We ran HSE06 on r²SCAN geometries on an O atom (bonded to 2 In and 1 Ga; 2.52 Å from the defect) at an O vacancy holding two H (charge 0; as two H on metals; the missing O was bonded to 2 In and 2 Ga; nearest metals Ga at 1.8 Å, In at 2.1 Å, Ga at 2.4 Å, In at 2.5 Å and In at 3.6 Å) in amorphous InGaZnO₄ quenched at 270 K/ps (remark: such values missed their lab check; a learned potential made the glass) and found that its quadrupole coupling C_Q of ¹⁷O is 4.85 MHz.